{"compound": "PbCa3Sr3S8", "space_group": "R-3m, no. 166", "method": "PBEsol", "compression modulus [GPa]": 48}
{"compound": "Zn3Cd3S2Se4", "space_group": "P3m1, no. 156", "method": "Stillinger-Weber (force field)", "compression modulus [GPa]": 64}
{"compound": "Pt3K2Te4", "space_group": "Fmmm, no. 69", "method": "r2SCAN+rVV10+SOC", "remark": "doubtful: it relaxed to a cell whose proportions differ from the given one's by over 8%", "E_f [eV atom⁻¹]": -0.59}
{"compound": "Zn3Se2Te", "space_group": "Imm2", "method": "PBEsol", "hole conductivity effective mass (directional harmonic mean) [m_0]": 0.203, "isotropic shear modulus μ (Hill approximation) [GPa]": 27.03, "Hill-averaged Young's modulus [GPa]": 70.43, "isotropic Poisson ratio (VRH)": 0.303, "aggregate compressional wave velocity VP [km s⁻¹]": 4.163}